| crystal | space group | case | functional | result |
|---|---|---|---|---|
| orthorhombic silicon diselenide | - | - | r2SCAN+rVV10 | compression modulus 15 GPa |
| Os₃Ir | No. 194 | isolated Cu solute atom | DFT-r2SCAN | E_sol(Cu) 0.88 eV; solution energy of Cu referenced to its chemical potential at saturation 0.88 eV; relaxation volume of the Cu solute -1.4 Å3; change in heat of solution ΔH_sol on going from the elemental reference to saturation 0.00 eV |